First-principles data

Si(100)-(2×1):Cl with one Cl on each dimer atom, etch step (*O)2(*SiCl)SiCl + Cl(g) → (*O)(*SiCl)SiCl2 + *O• (Cl• breaking the Si-O back bond, from the Si side; O inserted in two of its back bonds), surface area of 1.18 nm² per cell / r2SCAN+rVV10 (remark: this method missed its lab check on barriers; a lower path may exist; any barrier to the etchant's arrival is left out; its electronic state is in doubt; other bonds change too; semilocal DFT tends to lower or remove radicals' barriers; the saddle covers only a later part of the step) / E<sub>TS</sub> − E<sub>IS</sub>: 0.23 eV
Ge on Si's site near the interface of SiO2 on Si3N4, 0.9 Å into the amorphous SiO2 from interface 2, at a site bonded to 1 N + 3 O, Fermi level at the VBM of amorphous Si3N4, against Ge and Si / HSE06 (remark: one site in one model; not checked against measurements) / formation energy (q = 0): 3.30 eV / formation energy (q = -1): 6.64 eV / formation energy (q = -2): 9.72 eV
dissociation of adsorbed CH<sub>3</sub>CH<sub>2</sub>OH into adsorbed CH<sub>2</sub>CH<sub>2</sub>OH and H on the Ir(111) surface precovered with 1.9 MeCp ligands per nm², in-plane cell area 1.61 nm² / harmonic transition-state theory on optB88-vdW//rev-vdW-DF2 (remark: the same calculation in rev-vdW-DF2 missed its lab check on clean surfaces' barriers; any barrier to entering the layer is left out) / log10 γ (reaction probability per gas-phase collision with the surface, no blocking by the layer, 300 °C): -6.1
bare (110) face of In<sub>0.5</sub>Ga<sub>0.5</sub>As, Cl atom (bonded to Ga of the surface) of reacted SiCl4 (split into Cl3Si (on As) and Cl (on Ga)), surface concentration Γ = 0.69 nm⁻² / PBEsol ΔSCF on r2SCAN+rVV10 geometries (remark: its lab check passed, but had no case like this; the alloy is an ordered stand-in; other products may be lower) / binding energy E<sub>b</sub> of the chlorine 2p3/2 level with respect to the vacuum level of the surface without adsorbates (calibrated to one measured line): 202.80 eV
fluorinated β-Ga2O3(010), with 11.6 F per nm², ligand transfer F* + SiH2Cl2 → Cl* + SiH2FCl, which hands Cl to a top Ga atom (originally bonded to 3 F and 2 O), 1.37 nm² cell / transition-state theory on RPBE//r2SCAN+rVV10 (remark: r2SCAN+rVV10 missed its lab check on barriers; a lower path may exist; the surface is metastable, as it has a lower form) / log10 of the reaction rate per free site (s⁻¹) from the gas at 1 Torr and 250 °C: -6.2 / log10 of the reaction rate per free site (s⁻¹) from the gas at 1 Torr and 350 °C: -5.2
near-interface H_i at the Al<sub>0.25</sub>Ga<sub>0.75</sub>N(0001)/Al<sub>2</sub>O<sub>3</sub> interface, 2.4 Å into the Al0.25Ga0.75N from interface 2, the N face, (000-1), of Al0.25Ga0.75N against Al2O3, bonded to 1 N at charge +1, bonded to 2 Al + 1 Ga at charge -1 / TASK (remark: one site in one model; a metastable level in HSE06; the same calculation in HSE06 missed its lab check) / E(0/-1) − E<sub>V</sub>, with E<sub>V</sub> of Al<sub>0.25</sub>Ga<sub>0.75</sub>N: 1.38 eV
Be-doped Pbcn HfO<sub>2</sub> (3.12 cat.% Be) with compensating O vacancies on 1.56% of O sites, ε<sub>xx</sub> = ε<sub>yy</sub> = -2% referred to the polar phase's (001) plane, this phase's own lowest-energy orientation, one SQS realization, Hf<sub>31</sub>BeO<sub>63</sub> / r2SCAN+rVV10 / average QTAIM atomic charge of Be: 1.76 e / average QTAIM atomic charge of Hf: 2.73 e / average QTAIM atomic charge of O: -1.37 e
amorphous InGaZnO4 (cooled at 3 K/ps), Ga atom (bonded to 4 O; 3.83 Å from the defect) at an O vacancy holding one H (charge -1; as H on metal; the missing O was bonded to 2 In and 1 Zn; nearest metals In at 1.8 Å, In at 1.9 Å, Zn at 2.2 Å, Ga at 3.3 Å and Zn at 3.5 Å) / r2SCAN (remark: such values missed their lab check; a learned potential made the glass; it may ionize in a larger cell; metals trap two of the electrons, and in HSE06 such forms are almost never as stable as charge +1) / C_Q (e²qQ/h) of ⁷¹Ga: -26.1 MHz / EFG asymmetry parameter η: 0.76
otherwise clean AlN(10-10) surface, reaction H2O(g) + C2H5* → OH* + C2H6(g) (exchange with a surface group; the molecule's H atom bonds to the surface group's C atom, and the rest of the molecule stays on the surface) at a surface Al atom, neighbouring N atom carrying H, lateral cell area 1.23 nm² / rev-vdW-DF2//r2SCAN+rVV10 (remark: not checked against measurements) / overall reaction energy, from separated reactants to separated products: -1.28 eV
gas-phase addition pathway from MoOCl<sub>3</sub> + HI to Mo(OH)Cl<sub>3</sub>I / ωB97X-D3(BJ) / q<sub>Hirshfeld</sub>(Mo) in the first reactant: 0.76 e / second reactant's reacting H–I bond length: 1.61 Å / Mayer bond order of the reacting H-I bond in the second reactant: 0.99
Si2CN4 in Aea2, interstitial Cu / DD-RSH-CAM (remark: a lower state may be missing; a charge may not be stable; a further charge may be stable; the carriers may be the host's own; this method missed its lab check) / lowest stable charge state: -5 e
a-Al<sub>2</sub>O<sub>3</sub>/a-InGaZnO<sub>4</sub> stack, Ga atom (bonded to 3 O at 1.79 to 1.83 Å and 1 F at 1.91 Å; bonded to the added F; 0.4 Å into the amorphous InGaZnO4 from the interface) at an O vacancy with added F (charge +1; 0.9 Å into the amorphous Al2O3 from the interface) in a stack / PBEsol ΔSCF on HSE06 geometries (remark: atoms' shifts narrowly missed their lab check; one small model of the interface; includes a wider rearrangement of the stack; atoms move off their sites) / change in the same atom's Ga 2p binding energy on introducing the defect: 0.47 eV / initial-state Ga 2p binding energy shift relative to the same atom in the defect-free structure: 0.35 eV / final-state contribution to the Ga 2p core-level shift relative to the same atom without the defect: 0.12 eV
Pd2Si in P-62m, Re migration by the interstitial mechanism / optB86b-vdW on r2SCAN geometries (remark: not checked against measurements; a lower path may be missing) / activation energy for migration in the [001] direction: 2.71 eV / formation energy of the highest transition state for Re migration, referenced to bulk Re: 5.22 eV / diffusion barrier between interstitial sites, excluding paths that rest on a host atom's site: 2.65 eV
Li-Si co-doped wurtzite AlN with 12.5% Li and 25% Si on the cation sites, zero pressure, one Al<sub>30</sub>Si<sub>12</sub>Li<sub>6</sub>N<sub>48</sub> SQS / r2SCAN+rVV10 / average QTAIM atomic charge of Si: 3.15 e
Y- and F-doped o-Hf<sub>0.5</sub>Zr<sub>0.5</sub>O<sub>2</sub> (Pca2₁), Y on 12.5% of cation sites and F on 6.25% of anion sites, zero pressure, one Hf<sub>14</sub>Zr<sub>14</sub>Y<sub>4</sub>O<sub>60</sub>F<sub>4</sub> SQS / r2SCAN+rVV10 / effective coordination of Y atoms: 6.9 / average bond distance of Y to its bonded neighbors: 2.258 Å / effective coordination of Hf atoms: 6.7 / average bond distance of Hf to its bonded neighbors: 2.132 Å / effective coordination of Zr atoms: 6.6 / average bond distance of Zr to its bonded neighbors: 2.145 Å
gallium monophosphide in F-43m, No. 216, As_Ga at the Ga core of the 30° Shockley partial dislocation, Burgers vector 1/6⟨112⟩, line along ⟨110⟩, glide plane (111), core structure: glide set, with its core atoms paired along the line, one defect per 15.4 Å of line / r2SCAN (remark: not checked against measurements; includes the potential of a charged line, which depends on the cell) / ε(+2/+1) − E<sub>VBM</sub>,bulk at the core: 0.89 eV / ε(+1/0) − E<sub>VBM</sub>,bulk at the core: 1.19 eV
amorphous Si<sub>3</sub>N<sub>4</sub> slab terminated by NH<sub>2</sub> (4.3 nm⁻²) and NH (4.3 nm⁻²), Ru atom (in a molecule with no bond to the surface; bonded to 10 C) of intact adsorbed Ru(EtCp)2, surface concentration Γ = 0.86 nm⁻² / r2SCAN on r2SCAN+rVV10 geometries (remark: one small patch, and a learned potential made the glass; the surface is metastable, as it has a lower form) / ground-state partial charge on Ru from Bader analysis: 0.57 e / Bader charge of Ru with the core hole (hole charge included): 0.35 e / core-hole-induced increase in the adsorbate's Bader electron count (overestimates CT): 0.07
hydroxylated anatase TiO2(001), with 4.7 terminal OH per nm², O atom (in C6H18N3O3Ti; bonded to O and C, and to Ti of the surface) of the adsorbed product of the step O-Ti(NMe2)3* + O3 → O-Ti(NMe2)2(NMeCH2-OOOH)* (earlier: Ti(NMe2)4 binds at O-H and loses NMe2 as HNMe2), coverage 0.78 per nm² / r2SCAN+rVV10 (remark: the real surface's full reconstruction is left out; the product may have lower forms) / r(O-O): 1.45 Å / bond length d(O-C): 1.51 Å / O(adsorbate)-Ti(surface) bond distance: 2.34 Å / height relative to the topmost heavy atom of the surface before adsorption: 0.7 Å
Ru(0001) with no preadsorbed species, band of the scissor of CH2 bonded to C and three Ru (one mode per cell) at the reacting site before the step ZnEt* → Zn* + Et* (earlier: ZnEt2 dissociates at its bond to Et), in-plane cell area of 1.0 nm² / r2SCAN+rVV10 (remark: not checked against measurements) / infrared intensity I<sub>⊥</sub> (per cell, field perpendicular to the surface plane): 0.0 km/mol
a-InGaZnO (In:Ga:Zn = 2:1:3), Ga atom (bonded to 4 O; 2.93 Å from the defect) at an O vacancy holding one H (charge +1; as H on metal; the missing O was bonded to 1 Ga and 3 Zn; nearest metals Zn at 1.8 Å, Zn at 2.0 Å, Zn at 2.3 Å, Ga at 2.9 Å and Zn at 3.4 Å) / r2SCAN (remark: such values missed their lab check; a learned potential made the glass; the sign means little, as η is near 1) / C_Q (e²qQ/h) of ⁷¹Ga: -15.9 MHz / EFG asymmetry parameter η: 0.95
gas-phase dissociative ionization e⁻ + Ga(SMe)3 → Ga(SMe)2⁺ + SMe + 2 e⁻ / CCSD(T)//ωB97X-D3(BJ) (remark: not checked against measurements) / thermochemical threshold at 0 K: 10.16 eV
one N atom on an unsupported h-BN monolayer with a 21.8° misorientation tilt boundary of five- and seven-membered rings bearing B–B bonds, through-sheet diffusion saddle point, relaxed defect differs above and below, one side chosen as upper / r2SCAN+rVV10 (remark: bonds of the sheet break open; changing places with one of the sheet's atoms may be far easier) / height h relative to the sheet's mid-plane (positive above): -0.03 Å / net Bader charge of nitrogen: -1.65 e / magnetic moment on N within the projector augmented-wave sphere: 0.63 μB / minimum guest-to-sheet nitrogen–boron distance r<sub>min</sub>: 1.33 Å / maximum atomic displacement Δr<sub>max</sub> within the membrane: 0.67 Å / sheet deformation energy: 4.30 eV
cleavage of the Si–C bond in Si(OH)F<sub>2</sub>-CH<sub>3</sub>, a molecular model of low-k organosilicate glass, by aqueous HF + H<sub>3</sub>O⁺, microsolvated by 3 additional H2O, c(preassociated etchant) = 1 mol/L, associative path / LC-ωPBE-D3(BJ)/SMD//B3LYP-D4 (remark: this method missed its lab check) / free energy of activation ΔG<sub>act</sub> (25 °C, max. rise from reactants or any prior minimum): 153.3 kJ mol⁻¹ / common logarithm of the transition-state theory (TST) rate per bond per second with 1 molar pre-associated etchant at 25 °C: -14.1
a Ge dangling bond (backed by two Si and one Ge) with added F near the interface of SiO2 on relaxed Si0.5Ge0.5(001), 0.9 Å into the Si0.5Ge0.5 from interface 1 / HISS (remark: one site in one model; the site was built around H, so may be tight; a lower structure may be missing; the passivant doesn't stay bonded at the defect; the defect moves or rebonds away from this site; not checked against measurements) / E<sub>b</sub>(F) at constant q = -1 (vs. free F atom, E<sub>b</sub> > 0 means bound): 3.70 eV